Simulation summary

1. ZnInGaO4 (IGZO) (space group R3m), V_O, ordered cell, site: O, coordination: 3 Ga + 1 Zn, charge: 0, defect conc.: 1E+20 cm-3, temp.: 300 K, relaxation-time approx.: PBEsol (partly with r2SCAN force constants) + T-matrix and Boltzmann transport (remark: the same calculation in r2SCAN missed its lab check; the real, disordered material conducts heat much less well; a lower structure may have been missed; this charge state may not be the stable one) phonon frequency (below which 50% of the heat is carried) 1.4 THz, phonon mean free path (below which 50% of the heat is carried) 240 nm
2. aqueous binding of C2O4²⁻ to [Ca(H2O)8]²⁺ yielding [Ca(C2O4)(H2O)6] + 2 H2O, ligand, in any protonation state: oxalate: r2SCAN-D4/SMD//B3LYP-D4 with 12 explicit outer waters (remark: the same calculation in ωB97M-V/SMD missed its lab check; the method's mean absolute error on like measurements is 1.9 log units) log10 of the binding constant at 25 °C 5.1
3. a-Si3N4 with 4.3 NH2/nm² and 4.3 NH/nm², reaction N-H* + MoOF4 → N-MoOF3* + HF at a full inhibitor layer of acetylacetone (enol) (bound by Hacac + NH2* → C5H7O2* + NH3; 3.4 per nm²), less one molecule per cell,, lateral cell area 1.16 nm², under 10 Pa of gas: transition-state theory on r2SCAN+rVV10 (remark: not checked against measurements; its edge-sharing tetrahedra may be unusually reactive; one patch of a glass that a learned potential made; the slab has a lower form; with estimated vibrations) Arrhenius activation energy of the reaction from the adsorbed state (400 °C) 1.90 eV, log10 of the prefactor of the reaction from the adsorbed state in s⁻¹ (400 °C) 13.2, log10 of the rate constant of the reaction from the adsorbed state in s⁻¹ (400 °C) -1.0, log10 of the reaction probability per collision (400 °C) -8.9
4. extra molybdenum atom in amorphous SiO2 with an OH content of one group per six Si atoms, EF halfway between the valence and conduction band edges: r2SCAN+rVV10 on r2SCAN geometries (remark: not checked against measurements; the glass is a bond-switching model; no lower charge was tried) most stable charge state 1 e